{"formula": "GaSc3N4", "sg": "Cmmm, orthorhombic", "xc": "SevenNet-l3i5 (machine-learned potential)", "V/N [Å³ per atom]": 11.2}